According to PBEsol, the (10-10) facet of iridium aluminum silicide Ir2AlSi2 (P-3m1) (d_slab = 7.1 Å) has a density of states within about 0.2 eV of the Fermi level of 0.349 states/eV per atom.

At the optB88-vdW level, the (1 0 1) facet of barium copper arsenide BaCu2As2 (I4/mmm) (d_slab = 3.9 Å) shows a density of states within about 0.2 eV of the Fermi level of 0.369 states/eV per atom.

At the PBEsol level, the titanium silicide TiSi (Cmmm) shows a density of states within about 0.2 eV of the Fermi level of 0.539 states/eV per atom and a mean Fermi velocity of 4.411 10⁵ m/s.

At the PBEsol level, the (11-20) facet of gold cobalt arsenide AuCoAs2 (P-3m1) (d_slab = 7.7 Å) shows a density of states within about 0.2 eV of the Fermi level of 0.662 states/eV per atom.

According to PBEsol, a (100) film of intermetallic MgAg3 (≈8 Å thick, Mg → Cd substitution at the outermost Mg sites) (remark: doubtful) has a density of states within about 0.2 eV of the Fermi level of 0.320 states/eV per atom.

According to WC, a (10-10) film of Ti (≈13 Å thick, Ti → Ta substitution at the outermost Ti sites) has a density of states within about 0.2 eV of the Fermi level of 1.333 states/eV per atom.

According to PBE, the (1 1 0) facet of intermetallic IrCoAl2 (P4/mmm) (d_slab = 6.2 Å) has a density of states within about 0.2 eV of the Fermi level of 0.606 states/eV per atom, a spin polarisation near the Fermi level of -19.86 % and a largest spin moment on one atom of 0.543 μB.

At the RPBE level, the (010) surface of LiBC5 (Amm2) (3.8 Å film) shows a density of states within about 0.2 eV of the Fermi level of 0.172 states/eV per atom.

At the PBEsol level, a (110) film of intermetallic PtGa (≈10 Å thick, Ga → Mg substitution at the outermost Ga sites) shows a density of states within about 0.2 eV of the Fermi level of 0.367 states/eV per atom.

At the PBE level, the (1 1 0) facet of L10 AuCu (d_slab = 6.2 Å) (remark: doubtful) shows a density of states within about 0.2 eV of the Fermi level of 0.385 states/eV per atom.

At the PBE level, the (10-10) facet of CInZr2 MAX phase (d_slab = 14.4 Å) shows a density of states within about 0.2 eV of the Fermi level of 0.529 states/eV per atom.

According to PBEsol, the (001) surface of rock-salt HfN (Fm-3m) (11.2 Å film) has a density of states within about 0.2 eV of the Fermi level of 0.313 states/eV per atom.

According to PBEsol, the (100) surface of CePt2Si2 (P4/nmm) (6.3 Å film) has a density of states within about 0.2 eV of the Fermi level of 1.848 states/eV per atom.

According to PBE, the (100) surface of TaTiSi2 (Cmmm) (5.4 Å film) (remark: doubtful) has a density of states within about 0.2 eV of the Fermi level of 0.892 states/eV per atom.

According to LDA (VWN), the (0001) facet of hcp Fe (P63/mmc) (d_slab = 5.8 Å) (remark: doubtful) has a density of states within about 0.2 eV of the Fermi level of 1.255 states/eV per atom.

At the PBEsol+SOC level, a (001) film of ScAu2 (about 13 Å thick, with Cu for the outermost Au) (remark: doubtful) shows a density of states within about 0.2 eV of the Fermi level of 0.640 states/eV per atom.